Simulation summary

| crystal | system | theory | remark | result |
|---|---|---|---|---|
| reaction Ru(EtCp)(dmpd)* → Ru(CH3C(CH)CHC(CH2)CH3)(EtCp)* + H* on Ru(0001) precovered with 7.5 O per nm² | 1.59 nm² cell, dmpd: 2,4-dimethylpentadienyl | optB88-vdW//rev-vdW-DF2 | the same calculation in rev-vdW-DF2 missed its lab check on clean surfaces' barriers | forward barrier Ea,fwd, referenced to the adsorbed reactant 0.90 eV; change in transition-state energy from the clean surface, with both energies relative to the gas 0.13 eV |
| dissociation step *COOH → *CO + *OH on the (111) facet of Mo | - | optB88-vdW//rev-vdW-DF2 | the same calculation in rev-vdW-DF2 missed its lab check | forward barrier Ea,fwd, referenced to the adsorbed reactant 0.16 eV |
| reaction Rh(acac)(cod)* → Rh(acac)* + cod* on Rh(211) | acac: acetylacetonate, cod: 1,5-cyclooctadiene | RPBE//rev-vdW-DF2 | only an estimate, as no saddle converged | forward barrier Ea,fwd, referenced to the adsorbed reactant 1.30 eV; saddle-point energy with respect to the gaseous reactant 1.40 eV |